Calculated properties

Ni$_3$Pt$_3$Al$_2$ in Pmmm, orthorhombic; r2SCAN meta-GGA; bulk modulus: 220 GPa
Pt$_2$HfGa in P6$_3$/mmc, hexagonal; r2SCAN meta-GGA; bulk modulus: 201 GPa
Hf$_4$GaAlC$_2$ in P$\bar{6}$m2, hexagonal; r2SCAN meta-GGA; bulk modulus: 147 GPa
ZrTiN2 in P4/mmm; r2SCAN meta-GGA; bulk modulus: 272 GPa
Ti$_2$Co$_6$B in Fm$\bar{3}$m, cubic; r2SCAN meta-GGA; bulk modulus: 229 GPa
BaMgCo$_2$F$_8$ in P$\bar{1}$, triclinic; r2SCAN+U; bulk modulus: 55 GPa
Zr$_2$NiPdCu$_2$In$_2$ in P$\bar{4}$m2, tetragonal; r2SCAN meta-GGA; bulk modulus: 141 GPa
Hg(AsF6)F in P21/c; r2SCAN+rVV10; bulk modulus: 17 GPa
MnCu$_5$Ga$_2$ in P4/mmm, tetragonal; r2SCAN meta-GGA; bulk modulus: 136 GPa
V6NiSi in Pm-3; r2SCAN meta-GGA; bulk modulus: 207 GPa
SrGa$_4$S$_7$ in Pmn2$_1$, orthorhombic; r2SCAN meta-GGA; bulk modulus: 23 GPa
SmFeGe$_2$O$_7$ in P2$_1$/c, monoclinic; r2SCAN+U; bulk modulus: 141 GPa
Ca$_2$Mg$_5$Zn$_5$ in Pmmm, orthorhombic; r2SCAN meta-GGA; bulk modulus: 46 GPa
Mg6RhPd2 in P-3m1; r2SCAN meta-GGA; bulk modulus: 75 GPa
Ca2PtAl3 in P63/mmc; r2SCAN meta-GGA; bulk modulus: 82 GPa
Ag$_2$GeS$_3$ in P2$_1$/c, monoclinic; r2SCAN meta-GGA; bulk modulus: 39 GPa
FeCoAlB$_2$ in Amm2, orthorhombic; r2SCAN meta-GGA; bulk modulus: 218 GPa
Ca2Mg in P4/mmm; r2SCAN meta-GGA; bulk modulus: 23 GPa
Lu2CoAl3 in P63/mmc; r2SCAN meta-GGA; bulk modulus: 97 GPa
CoNi$_5$Al$_6$ in Cmmm, orthorhombic; r2SCAN meta-GGA; bulk modulus: 174 GPa
TaNbCrMn in P4mm, tetragonal; r2SCAN meta-GGA; bulk modulus: 218 GPa
NiGaTeO6 in P-31c; r2SCAN+U; bulk modulus: 154 GPa
Cu$_2$SiTe$_3$ in Cc, monoclinic; r2SCAN+rVV10; bulk modulus: 62 GPa
Mg2ScO2(BO3) in Pbam; r2SCAN meta-GGA; bulk modulus: 158 GPa